Simulation summary

[DFT (PBEsol)] Sr2ZnAgP2 in P-6m2: density of states within about 0.2 eV of the Fermi level = 0.557 states/eV per atom, shear modulus (Hill average) = 29.27 GPa, Young's modulus (Hill average) = 75.30 GPa, elastic constant C11 = 110.6 GPa, elastic constant C12 = 53.56 GPa, elastic constant C13 = 37.59 GPa